Computed values

- B2 HfCo: r2SCAN D_calc 12.39 g/cm^3, cohesion energy 5.96 eV/atom, Fermi-level density of states 0.38 per eV per atom
- GaAs with 40% GaP, doped with 10^18.25 cm⁻³ Be, grown at 900 °C with anion share 0.4: HSE (33% exact exchange) defect energies in mass action log10 of the hole concentration in cm⁻³ 18.18, supersaturation Δμ -0.658 eV
- Na2ThTe3 (C2/m): r2SCAN+rVV10 volume per atom 32.9 Å³ per atom
- LaCdI (R-3m): r2SCAN+rVV10 (remark: the magnetic order is undecided) largest site-resolved magnetic moment 0.20 Bohr magnetons, μ_0M_s 0.07 T, absolute value of the spin polarization at E_F 17 %, energy of the lowest non-ferromagnetic order relative to the ferromagnetic state -0.1 meV per magnetic atom